Simulation summary

## ZnS (space group P3m1)
r²SCAN results
energy of formation: -1.00 eV per atom
observed: ZnS (zinc blende, F-43m): formation enthalpy = -203 kJ/mol (298 K)

## ordered Sb$_2$S$_{1.5}$Se$_{1.5}$, two-dimensional structure, strained +4% along both in-plane axes
PET-MAD-S 1.6+D3(BJ) (machine-learned potential) results
energy relative to the unstrained cell: 13.18 meV/atom
mean in-plane stress, positive in tension: 1.317 N/m

## Ni$_9$Fe$_2$Cr (space group P4/mmm)
MEAM (force field) results
bulk modulus: 185 GPa

## PtPd$_3$CoCu$_5$ (space group Pmm2)
PBEsol results
density: 11.66 g/cm³
mean distance to the nearest neighbour: 2.559 Å
lattice constant a: 2.707 Å
lattice constant b: 3.461 Å
lattice constant c: 13.54 Å
mean distance from the Cu site to its 12 nearest neighbours: 2.624 Å

## Zn$_3$Be$_2$MgTe$_6$ (space group P3m1)
SevenNet-l3i5 (machine-learned potential) results
bulk modulus: 43 GPa

## CoFeCrYC (space group Pmmm)
PBEsol results
theoretical band gap: 0.00 eV

## Ni$_2$PtPdW$_2$ (space group P4mm)
PBEsol results
volume: 13.5 Å³ per atom

## MoW$_2$Se$_3$STe$_2$ (space group P1), P1 ordering, 46% unlike pairs
GW (G₀W₀@r2SCAN) results
theoretical band gap: 1.28 eV

## K2MgCl2I2 (space group I4/mmm), at 1 GPa
HSE06 results
lattice constant a: 4.983 Å
lattice constant c: 17.50 Å
density: 3.265 g/cm³
mean distance to the nearest neighbour: 2.864 Å
shortest distance from I to its first shell of neighbours: 2.904 Å
longest distance from I to its first shell of neighbours: 2.904 Å

## Cd$_2$AgCu$_3$Si$_2$Se$_8$ (space group C2)
WC results
remark: doubtful: it includes the strain energy of another functional's geometry
energy of formation: -0.34 eV per atom

## TiCo$_2$Mo (space group I-4m2), at a pressure of 10 GPa
RPA@r2SCAN results
enthalpy relative to the I4/mmm structure: 46.42 meV/atom

## V$_4$CrRb$_2$O$_{13}$ (space group C2)
r²SCAN results
net moment: 0.10 μB per atom